First-principles data

According to r2SCAN meta-GGA, H trapped at a vacancy of V in VC (space group Fm-3m) (remark: not checked against measurements; run without spin, though r2SCAN would give the crystal moments; the lone vacancy reconstructs, with host C displaced off the lattice sites) has a log₁₀ c<sub>v</sub> for 50% H trapping at 100 °C (c<sub>v</sub> in vacancies per host atom) of -29.2, a log₁₀ c<sub>v</sub> for 50% H trapping at 400 °C (c<sub>v</sub> in vacancies per host atom) of -16.1 and a log₁₀ c<sub>v</sub> for 50% H trapping at 800 °C (c<sub>v</sub> in vacancies per host atom) of -10.1.